{"formula": "InAl4N2P3", "sg": "I-4m2", "xc": "r2SCAN meta-GGA", "DOS within ~0.2 eV of E_F [states/eV per atom]": 0.063}
{"formula": "trigonal Sn2ZrSe5Te", "sg": "P3m1, trigonal", "xc": "HSE06 hybrid DFT", "DOS within ~0.2 eV of E_F [states/eV per atom]": 0.090}
{"formula": "tetragonal BaIr2BAs", "sg": "I4mm, tetragonal", "xc": "AM05", "DOS within ~0.2 eV of E_F [states/eV per atom]": 0.285}
{"formula": "CoAg", "sg": "P4/nmm", "case": "on the lattice of CoPt", "xc": "DFT (PBEsol)", "DOS within ~0.2 eV of E_F [states/eV per atom]": 0.711, "average Fermi velocity [10⁵ m/s]": 3.660, "spin polarization ratio near the Fermi energy [%]": -53.79, "maximum spin magnetic moment on a single atom [μ_B]": 1.575, "uniaxial magnetocrystalline anisotropy constant K_u (positive for easy axis) [MJ/m³]": -1.315, "orbital moment m_orb of the most strongly magnetic element [μ_B]": 0.060}
{"formula": "hexagonal Y3Co2Zn4", "sg": "P-6, hexagonal", "xc": "DFT (PBEsol)", "DOS within ~0.2 eV of E_F [states/eV per atom]": 0.778}
{"formula": "tetragonal CaLaN", "sg": "P4/nmm, tetragonal", "case": "on the lattice of BaLaN", "xc": "SG4", "DOS within ~0.2 eV of E_F [states/eV per atom]": 0.542}
{"formula": "hexagonal La2PdP2", "sg": "P6_3/mmc, hexagonal", "case": "at 1.5 GPa", "xc": "r2SCAN meta-GGA", "DOS within ~0.2 eV of E_F [states/eV per atom]": 0.240}
{"formula": "orthorhombic ZrTiTa2N4", "sg": "Pmm2, orthorhombic", "case": "-2% biaxial strain in the (001) plane", "xc": "r2SCAN meta-GGA", "DOS within ~0.2 eV of E_F [states/eV per atom]": 0.339, "energy relative to the unstrained structure [meV atom⁻¹]": 18.83, "half-trace of the in-plane stress tensor (compression negative) [GPa]": -14.44}